Q: What does r²SCAN with spin–orbit coupling give for MgV4Ru5 (#123)?
A: The magnetic anisotropy constant is 0.072 MJ/m³ and the magnetic anisotropy energy is 0.015 meV per magnetic atom.

Task: estimate the r²SCAN with spin–orbit coupling result for Ni3RuPt (P-1).
Answer: magnetic anisotropy constant 1.70 MJ/m³, magnetic anisotropy energy 0.16 meV per magnetic atom, magnetic anisotropy field 6.4 T, magnetic hardness parameter 2.20 and bound on the energy product 88 kJ/m³